Simulation summary

| Compound | System | Functional | Remark | Result |
|---|---|---|---|---|
| cubic ZnO (110) slab model (rock salt, Fm-3m, 9 cation layers, no substrate) | uncovered surfaces | r²SCAN+rVV10 | not checked against measurements; the k-mesh can miss a band edge | mean ionization potential (IP) of the top and bottom surfaces 5.24 eV; electron affinity averaged over both surfaces 4.76 eV; calculated electronic band gap (counting any surface states) 0.49 eV |
| a free-standing (101) film of 8 cation layers cut from polar orthorhombic (Pca21) Hf0.5Zr0.5O2 | polar axis c, Hf and Zr in alternate planes, with 1 × (F⁻ added on the positive face and H⁺ added on the negative face) per 37 Å² cell | r²SCAN+rVV10 | not checked against measurements; sensitive to the arrangement of H; the k-mesh can miss a band edge | ionization potential (IP) on the positive-polarization side 6.92 eV; ionization energy of the negative polar surface 6.08 eV; P+ surface electron affinity 2.57 eV; electron affinity E<sub>vac</sub> − E<sub>C</sub> on the side with negative bound polarization charge 1.73 eV; calculated electronic band gap (counting any surface states) 4.35 eV |
| vacuum-separated HfO<sub>2</sub> (-111) slab containing 3 cation layers and constructed from the monoclinic structure (space group P21/c) | 4 H<sub>2</sub>O adsorbed on each surface per 44 Å² cell | HSE06 on r²SCAN+rVV10 geometries | this method missed its lab check; some molecules are loosely bound and turn easily; sensitive to the arrangement of H; the k-mesh can miss a band edge | ionization energy from the bulk VBM at the surface with the higher vacuum level 6.19 eV; E<sub>vac</sub> − E<sub>VBM</sub>(bulk) on the side with the lower vacuum level 6.15 eV |
| a free-standing (001) film of 6 cation layers cut from polar orthorhombic (Pca21) ZrO2 | polar axis c, 1×2 cell, with 3 × (F⁻ added on the positive face and O replaced by F on the negative face) per 53 Å² cell | one-shot HSE06 on r²SCAN+rVV10 orbitals and geometries | this method missed its lab check; the k-mesh can miss a band edge | ionisation energy from the bulk band edge (polarisation's positive face) 8.27 eV; ionisation energy from the bulk band edge (polarisation's negative face) 8.57 eV |
| unsupported 6-cation-layer slab model of the (0001) surface of α-Al<sub>2</sub>O<sub>3</sub> (corundum, R-3c) | pristine surface, indexed using lattice parameters 4.8, 4.8 and 13.0 Å | r²SCAN+rVV10 | not checked against measurements; the k-mesh can miss a band edge | mean ionization potential (IP) of the top and bottom surfaces 6.65 eV; electron affinity averaged over both surfaces 1.25 eV; calculated electronic band gap (counting any surface states) 5.39 eV |
| unsupported ultrathin film of rutile-phase TiO<sub>2</sub> (P42/mnm) consisting of 10 cation planes parallel to (001) | 4 adsorbed NH<sub>3</sub> per face in a 2×2 cell (84 Å²) | one-shot HSE06 on r²SCAN+rVV10 orbitals and geometries | not checked against measurements; sensitive to the arrangement of H; the k-mesh can miss a band edge | mean ionization potential (IP) of the top and bottom surfaces 4.91 eV |
| a free-standing (0001) film of 10 cation layers cut from α (corundum, R-3c) Ga2O3 | indexed on a 5.0 × 5.0 × 13.4 Å cell, bare | r²SCAN+rVV10 | the same calculation in HSE06 missed its lab check; the k-mesh can miss a band edge | ionisation energy from the bulk band edge (mean of both faces) 7.21 eV |
| free-standing (100) film of 2 cation layers cut from body-centred tetragonal (P42/mnm) GaN | pristine surface, indexed using lattice parameters 5.5, 5.5 and 3.2 Å | r²SCAN+rVV10 | the same calculation in HSE06 missed its lab check; the k-mesh can miss a band edge | ionisation energy from the bulk band edge (mean of both faces) 5.69 eV |
| a free-standing (10-10) film of 6 cation layers cut from wurtzite (P63mc) AlN | 2×1 cell, with 3 HF taken up on each face per 31 Å² cell | one-shot HSE06 on r²SCAN+rVV10 orbitals and geometries | not checked against measurements; some molecules are loosely bound and turn easily; sensitive to the arrangement of H; the k-mesh can miss a band edge | mean ionization potential (IP) of the top and bottom surfaces 9.12 eV; electron affinity averaged over both surfaces 3.26 eV; calculated electronic band gap (counting any surface states) 5.85 eV |
| free-standing α-PbO<sub>2</sub>-type (Pbcn) SnO<sub>2</sub>(001) slab with 5 cation layers | pristine surface, indexed using lattice parameters 4.7, 5.7 and 5.2 Å | one-shot HSE06 on r²SCAN+rVV10 orbitals and geometries | not checked against measurements; the k-mesh can miss a band edge | mean ionization potential (IP) of the top and bottom surfaces 8.39 eV |